First-principles data

MgSn2Cl6 (C2/m); r²SCAN+rVV10; theoretical band-gap energy 3.27 eV
Ge<sub>2</sub>O<sub>6</sub>TiZr (Pm, monoclinic); HSE06; theoretical band-gap energy 3.57 eV
PbS (R3m, rhombohedral); r²SCAN; theoretical band-gap energy 1.76 eV [measured: PbS (Fm-3m): band gap 0.39 eV (300 K)]
L10 AuCu (P4/mmm, tetragonal), biaxially strained by -4.5% in the (100) plane, cell otherwise fixed; LDA; theoretical band-gap energy 0.00 eV